{"formula": "the reaction Rh(EtCp)(chd)* → Rh(cyclo[C(CHCH3)CHCHCHCH])(chd)* + H* on Rh(211) precovered with 1.1 (EtCp) per nm²", "case": "1.78 nm² cell, chd: 1,3-cyclohexadiene", "xc": "harmonic transition-state theory on rev-vdW-DF2", "remark": "this method missed its lab check on clean surfaces' barriers; an adsorbate's ring lies on the surface, and has nearly left its metal; DFT didn't follow the whole path; may be too fast, as any rise to the separated fragments isn't counted", "lg(k_fwd/s⁻¹) at 200 °C": 7.6, "lg(k_fwd/s⁻¹) at 300 °C": 8.6, "lg(k_fwd/s⁻¹) at 400 °C": 9.4}
{"formula": "amorphous In-Ga-Zn oxide (In:Ga:Zn = 1:2:1)", "case": "O atom (bonded to 2 Ga and 1 Zn; to 2 Ga and 2 Zn without the defect; 3.46 Å from the defect) at an O vacancy with one H 3.3 Å away (charge -1; as H on metal; the missing O was bonded to 2 Ga and 1 Zn; the metals nearest to the vacant site are In at 1.5 Å, Ga at 1.8 Å, Zn at 2.1 Å, In at 3.2 Å and Ga at 3.3 Å)", "xc": "r2SCAN", "remark": "such values missed their lab check; a learned potential made the glass; metals trap two of the electrons, and in HSE06 such forms are almost never as stable as charge +1", "¹⁷O quadrupolar coupling constant C_Q [MHz]": 4.32, "quadrupolar asymmetry parameter ηQ": 0.73}
{"formula": "amorphous In-Zn oxide (In:Zn = 2:1)", "case": "O atom (bonded to 2 In and 1 Zn; 3.94 Å from the defect) at interstitial H (charge +1; as a hydroxyl; nearest metals In at 2.7 Å, In at 2.8 Å, Zn at 2.8 Å, In at 2.9 Å and In at 3.1 Å)", "xc": "r2SCAN", "remark": "such values missed their lab check; a learned potential made the glass", "¹⁷O quadrupolar coupling constant C_Q [MHz]": 4.23, "quadrupolar asymmetry parameter ηQ": 0.55}
{"formula": "SiO2 (amorphous, free surface OH: 1.4 nm⁻²)", "case": "etch step (*O)SiF3 + HF(g) + H2O(g) → *OH + H2O(g) + SiF4(g) (HF breaking the last Si-O back bond, with H2O as the proton's relay; once the site has reacted with 2 HF), initial coordination shell of the reacting Si: 3 F at 1.56, 1.57 and 1.58 Å plus 1 O at 1.59 Å, scissile bond 1.59 Å, supercell area 1.45 nm²", "xc": "r2SCAN+rVV10", "remark": "not checked against measurements; one patch of a glass that a learned potential made; one site of one small amorphous model; the surface is metastable, as it has a lower form", "E(slab with both reactants co-adsorbed) − E(slab) − ΣE(isolated molecules) [eV]": -2.14}
{"formula": "α-Ga2O3", "sg": "R-3c", "case": "Si on O's site", "xc": "DD-RSH-CAM", "remark": "the host's gap may be too wide", "(+4/+2) charge transition level below the CBM [eV]": 1.04}
{"formula": "In-Ga-Zn oxide (amorphous, 4:1:1 metal atomic ratio)", "case": "Zn atom (bonded to 4 O at 1.97 to 2.02 Å), undefected host, quenched structure no. 5", "xc": "HSE06 on r2SCAN geometries", "remark": "such values missed their lab check; a learned potential made the glass", "C_Q(⁶⁷Zn) [MHz]": 9.1}
{"formula": "bixbyite In2O3", "sg": "Ia-3", "case": "Mg on In's site next to N on O's site, charge +1, C1 symmetry, atom: the defect's Mg, with 5 O and 1 N as neighbours", "xc": "r2SCAN", "largest wavenumber from the one-atom partial Hessian (rest of the lattice frozen) [cm⁻¹]": 378, "Einstein wavenumber along the intermediate principal axis (all other atoms fixed) [cm⁻¹]": 345, "single-atom vibrational frequency in the softest direction with all other atoms frozen [cm⁻¹]": 296}
{"formula": "clean Cu2O(111) slab", "case": "surface O atom (bonded to 3 Cu, and to Al of the adsorbate; 0.4 Å below the adsorbate-free surface's top heavy atom) beside reacted AlMe2Cl (split into CH3AlCl (on Cu and O) and CH3O (with O from the slab, with no bond to the surface)), adsorbed at an areal density of 0.81/nm²", "xc": "r2SCAN ΔSCF on r2SCAN+rVV10 geometries", "remark": "its lab check passed, but had no case like this; another termination may be more stable; the surface is metastable, as it has a lower form; other products may be lower", "EB(O 1s) (adsorbate-free surface E_vac = 0, calibrated to one experimental line) [eV]": 536.27, "O 1s BE shift from the substrate signal [eV]": 0.54, "O 1s XPS shift due to initial-state effects, measured from the substrate's own peak [eV]": 0.01, "O 1s XPS shift due to final-state effects, measured from the substrate's own peak [eV]": 0.53}
{"formula": "TiN(111), with a full layer of NH in the places of the next N", "case": "N atom (in C7H13N2Ti; bonded to 2 C and Ti; accepting an H bond from N) of the adsorbed product of the step N-Ti(C5H5)(NMe2)2* + NH3 → N-Ti(C5H5)(NH2)(NMe2)* + HNMe2 (earlier: TiCp(NMe2)3 binds at N-H and loses NMe2 as HNMe2), coverage 1.08 per nm²", "xc": "r2SCAN+rVV10", "remark": "an idealized termination; the product may have lower forms", "bond distance R(N–C) [angstrom]": 1.45, "bond distance R(N–Ti) [angstrom]": 2.00, "H···A contact length of the accepted hydrogen bond (D = N) [angstrom]": 1.80, "height relative to the topmost heavy atom of the surface before adsorption [angstrom]": 2.6}
{"formula": "amorphous In-Zn oxide (In:Zn = 1:2)", "case": "Zn atom (neighbours O at 1.88, 1.98 and 2.01 Å; H at 1.68 Å; nearest metal Zn at 2.88 Å; 1.68 Å from the defect) at an O vacancy with two H 4.1 and 4.2 Å away (charge 0; as two H on metals; the missing O was bonded to 4 In; the metals nearest to the vacant site are In at 2.3 Å, In at 2.6 Å, In at 2.6 Å, In at 2.8 Å and Zn at 3.0 Å)", "xc": "r2SCAN", "remark": "not checked against measurements; a learned potential made the glass; with the core hole its sign may differ", "initial-state contribution to the Zn 1s binding energy shift from the average over Zn atoms in the defect-free film [eV]": 0.33, "change in the atom's initial-state Zn 1s binding energy on introducing the defect [eV]": 0.03}
{"formula": "gallium arsenide", "case": "pair made of sulfur replacing arsenic and a gallium-on-arsenic antisite defect, charge 0, spin 1/2, about C1 symmetry, nucleus: As with 4 Ga at 2.45 to 2.51 Å, 3.95 Å from the atom with the most spin", "xc": "HSE06", "remark": "sensitive to the k-mesh; the isotropic part lacks core polarization; in a test radical the isotropic part was over 25% off the all-electron value", "arsenic-75 hyperfine tensor eigenvalue with the smallest absolute value [MHz]": 40.7, "⁷⁵As A-tensor principal value (second largest in magnitude) [MHz]": 42.6, "principal HFCC A(⁷⁵As), greatest in magnitude [MHz]": 108}
{"formula": "Cl adatoms on Al/Cu-terminated η2-CuAl(001), axes b < c < a", "case": "supercell area of 1.23 nm²", "xc": "optB88-vdW//rev-vdW-DF2", "remark": "not checked against measurements; the surface itself rearranges; may be far too high, as forms that rebuild the surface were set aside", "mean reaction energy per adsorbate for forming the adlayer from Cl2(g), at 10.6 nm⁻² [eV]": -2.15}
{"formula": "gaseous quintet CoH2(NH2)(PF3)3", "xc": "ωB97X-D3(BJ)", "remark": "a species has a lower, rearranged form; a species is a high-lying quintet, not what would really form", "permanent electric dipole moment (μ) [D]": 2.97}
{"formula": "decomposition step of surface-bound cyclic C(CHC)CHCHCHCH to cyclic C(CC)CHCHCHCH plus adsorbed H on Al/Ru-terminated RuAl(110)", "xc": "harmonic transition-state theory on RPBE//rev-vdW-DF2", "lg(k_fwd/s⁻¹) at 200 °C": 5.4, "lg(k_fwd/s⁻¹) at 300 °C": 6.8, "lg(k_fwd/s⁻¹) at 400 °C": 7.7, "log10 of the backward rate constant in site⁻¹ s⁻¹ at 300 °C and unit coverages": 7.3}
{"formula": "unmodified NiAl (110) surface", "case": "ordered monolayer of the phosphonic acid C6H7O3P (R-PO(OH)2 → RPO3* + H2, R = phenyl), surface density 4.33 molecules per nm², 2 in each cell", "xc": "rev-vdW-DF2", "remark": "this kind of calculation missed its lab check; such tilts were far too large", "average tail tilt angle from the surface normal [deg]": 10}
{"formula": "TiO2(101) (anatase, clean surface)", "case": "F atom (bonded to C; one of 5 alike) of intact adsorbed hexafluoroacetylacetone (enol), adsorbed at an areal density of 0.86/nm²", "xc": "r2SCAN ΔSCF on r2SCAN+rVV10 geometries", "remark": "its lab check passed, but had no case like this; at best metastable, as a reacted form is lower", "EB(F 1s) (adsorbate-free surface E_vac = 0, calibrated to one experimental line) [eV]": 693.67}
{"formula": "hafnium nitride", "sg": "Fm-3m", "case": "suspended (100)-oriented film, 0.68 nm in thickness,, number of atomic layers N = 3", "xc": "RPBE on rescaled r2SCAN geometries", "density of states at the Fermi level [states/(eV atom)]": 0.368}
{"formula": "reaction Mo(C6H6)2* → Mo(cyclo[CCHCHCHCHCH])(C6H6)* + H* on Mo(110)", "xc": "harmonic transition-state theory on optB88-vdW//rev-vdW-DF2", "remark": "the same calculation in rev-vdW-DF2 missed its lab check on barriers; an adsorbate's ring lies on the surface, and has nearly left its metal", "log10 of the backward rate constant in site⁻¹ s⁻¹ at 300 °C and unit coverages": -22.5}
{"formula": "MoOF4 + Si2Cl6 → MoO(SiCl3)F3 + SiCl3F (silylation, gas phase)", "xc": "ωB97X-D3(BJ)", "S(TS) − S(separated reactants) at 298 K and 1 bar on the singlet spin surface [J/(mol K)]": -189.8, "ZPE contribution to ΔH‡ relative to the separated reactants on the singlet surface [kJ mol⁻¹]": 3.3}
{"formula": "indium gallium oxide (amorphous, 1 In per 2 Ga)", "case": "O atom (bonded to 3 In; 3.01 Å from the defect) at an O vacancy holding one H (charge +1; as H on metal; the missing O was bonded to 3 Ga; nearest metals Ga at 1.6 Å, Ga at 2.8 Å, Ga at 2.9 Å, In at 3.1 Å and Ga at 3.5 Å)", "xc": "r2SCAN", "remark": "such values missed their lab check; a learned potential made the glass", "¹⁷O quadrupolar coupling constant C_Q [MHz]": 5.70, "quadrupolar asymmetry parameter ηQ": 0.59}
{"formula": "the reaction PtO(cod)* → Pt(cod)* + O* on Pt(111)", "case": "cod: 1,5-cyclooctadiene", "xc": "optB88-vdW//rev-vdW-DF2", "remark": "this method puts whole depositions too far uphill", "ΔEr (each adsorbed species calculated separately) [eV]": -0.49}
{"formula": "reactant complex of the gas-phase protolysis MoO2(acac)2 + N2H4 → MoO2(NH2NH)(acac) + Hacac", "case": "singlet; Hacac: acetylacetone (enol), acac: acetylacetonate", "xc": "r2SCAN-D4//ωB97X-D3(BJ)", "remark": "not checked against measurements", "enthalpy relative to the separated reactants at 298 K [kJ mol⁻¹]": -34.6}
{"formula": "Mo2N", "sg": "I41/amd", "case": "Pt on Mo's site", "xc": "PBEsol on r2SCAN geometries", "remark": "not checked against measurements; the host's order may not be its lowest; the perfect host can distort, which makes this less sure; may not be converged with the cell's size", "solution energy of Pt relative to bulk Pt and bulk Mo [eV]": 1.31}
{"formula": "ZrO2:(Y,Cl) in the polar Pca2₁ phase, 3.12% cation-site Y and 1.56% anion-site Cl", "case": "at zero stress, one Zr31YO63Cl SQS realization, spatially uniform switching, roles of polar and spacer layers exchanged", "xc": "r2SCAN", "remark": "not checked against measurements; another path to the same state is lower", "polarisation switching barrier [meV per formula unit]": 68.8}
{"formula": "elementary step CHCHO* + * → CHCO* + H* on Ir(100)", "xc": "harmonic transition-state theory on RPBE//rev-vdW-DF2", "remark": "the saddle has no imaginary mode on a rigid slab; the saddle is mainly another motion than the bond's breaking", "lg(k_fwd/s⁻¹) at 200 °C": 8.3, "lg(k_fwd/s⁻¹) at 300 °C": 9.2, "lg(k_fwd/s⁻¹) at 400 °C": 9.8, "log10 of the backward rate constant in site⁻¹ s⁻¹ at 300 °C and unit coverages": 3.5}
{"formula": "gaseous SnBr3I", "case": "name: tribromoiodotin", "xc": "G0W0@ωB97X-D3(BJ)//ωB97X-D3(BJ)", "remark": "not checked against measurements", "binding energy of occupied level 2 counted down from the HOMO, degenerate levels counted once [eV]": 11.1, "binding energy of occupied level 3 counted down from the HOMO, degenerate levels counted once [eV]": 11.5, "binding energy of occupied level 4 counted down from the HOMO, degenerate levels counted once [eV]": 12.9, "binding energy of occupied level 5 counted down from the HOMO, degenerate levels counted once [eV]": 13.1, "binding energy of occupied level 6 counted down from the HOMO, degenerate levels counted once [eV]": 16.7, "binding energy of occupied level 7 counted down from the HOMO, degenerate levels counted once [eV]": 21.9}
{"formula": "transition state of the gas-phase ligand metathesis of SiBr4 with GeH4 yielding SiHBr3 and GeH3Br", "case": "on the singlet potential energy surface", "xc": "ωB97X-D3(BJ)", "imaginary-mode wavenumber (magnitude) [cm⁻¹]": 237, "Si–Ge bond length (additional bond between the reactants) [angstrom]": 3.12, "Si–Ge Mayer BO (additional inter-reactant bond)": 0.12, "total Hirshfeld charge of the reactant 1 fragment [e]": -0.12}
{"formula": "aluminum nitride", "case": "nitrogen self-interstitial, total magnetization (μB): 1 for q = -2, 0 for q = -3", "xc": "HSE06", "remark": "one charge is never the lowest (negative U); such barriers missed their lab check, and real ones can be far lower", "classical electron trapping barrier from configuration-coordinate potential energy curves, defect charge -2 before capture [eV]": 0.02, "Marcus barrier for electron capture in charge state -2 [eV]": 0.00, "Marcus activation energy for hole capture by the defect in charge state -3 [eV]": 1.08}
{"formula": "(01-12) surface of InF3", "case": "ligand transfer F* + SiHCl(CH3)2 → H* + SiFCl(CH3)2, which hands H to a top In atom (originally bonded to 6 F), 1.17 nm² supercell", "xc": "r2SCAN+rVV10", "remark": "this method missed its lab check on barriers; other bonds change too", "Ea (relative to an intermediate) [eV]": 0.38, "energy of the transition state relative to the isolated reactants [eV]": -0.25, "reverse barrier height referenced to the adsorbed products [eV]": 0.78, "max_(i<j) (Ej − Ei) along the reaction path, including desorption [eV]": 0.92}
{"formula": "the reactant complex of the gas-phase protolysis PtH2F4 + H2 → PtH3F3 + HF", "case": "singlet", "xc": "ωB97X-D3(BJ)", "entropy difference ΔS vs. free reactants (298 K, 1 bar) [J/(mol K)]": -71.7, "total Hirshfeld charge of the reactant 1 fragment [e]": 0.00}
{"formula": "tantalum nitride", "sg": "P-62m", "case": "diffusion of interstitial fluorine, via F–N kick-out, lowest-diffusivity direction, almost isotropic", "xc": "r2SCAN+rVV10 + harmonic transition-state theory on rescaled r2SCAN geometries and vibrations", "remark": "not checked against measurements; a lower path may have been missed", "base-10 logarithm of the diffusivity D (m²/s) at 100 °C": -67.8, "base-10 logarithm of the diffusivity D (m²/s) at 400 °C": -40.2, "base-10 logarithm of the diffusivity D (m²/s) at 800 °C": -27.4, "activation energy for diffusion from the Arrhenius slope at 400 °C [eV]": 4.59, "log₁₀ of the diffusivity prefactor in m²/s at 400 °C": -5.8}
{"formula": "gas-phase reaction [Be(OMe)2]2 → 2 Be(OMe)2", "xc": "ωB97M-V//PBE0-D3(BJ)", "remark": "not checked against measurements", "free energy change ΔG for the reaction at 700 K, 1 bar [kJ mol⁻¹]": 74}